zircon-type NdCrO4 by r²SCAN+U, with HSE06's ε∞ => highest zone-centre vibrational frequency including the LO shift 968 cm^-1